InW (space group #221)
functional: LDA (VWN)
remark: doubtful: it includes the strain energy of another functional's geometry
ΔE_mix vs. Im-3m W and Im-3m In: 864.4 meV per atom